purple plague (AuAl2) (Fm-3m), on the lattice of AuGa2 | CHGNet 0.3.0 (machine-learned potential) | compression modulus: 70 GPa
B11 ZrAg (P4/nmm) | LDA | compression modulus: 137 GPa
SnMn$_{4}$N$_{4}$ (P$\bar{4}$3m) | PET-OMat-S (machine-learned potential) | compression modulus: 108 GPa
MgPbSSe (R3m) | PBEsol | compression modulus: 62 GPa
stishovite (SiO2) (P42/mnm), at 5 GPa | PET-OMat-S (machine-learned potential) | compression modulus: 290 GPa [expt.: SiO2 (stishovite, P42/mnm) at ambient pressure: bulk modulus 316 GPa (adiabatic)]
Ga$_{4}$P$_{2}$AsSb (P$\bar{4}$2m) | PBE | compression modulus: 63 GPa
anatase-type stannic oxide | PBEsol | compression modulus: 155 GPa [expt.: SnO2 (cassiterite (rutile structure), P42/mnm): bulk modulus 212.3 GPa (298 K, adiabatic)]
Al$_{5}$PAs$_{3}$Sb (Cm) | GFN1-xTB (tight binding) | compression modulus: 69 GPa
In$_{3}$Au (P4/mmm) | PBE | compression modulus: 38 GPa
GaScN$_{2}$ (P4/mmm), on the lattice of ScInN2 | PET-OMAD-S (machine-learned potential) | compression modulus: 108 GPa
ZnCdMgO$_{3}$ (P3m1) | MACE-MPA-0 (machine-learned potential) | compression modulus: 104 GPa
trigonal Te (P3121) | r2SCAN (remark: doubtful: it relaxed to a cell whose proportions differ from the given one's by over 8%) | compression modulus: 16 GPa [expt.: bulk modulus 23 GPa (298 K)]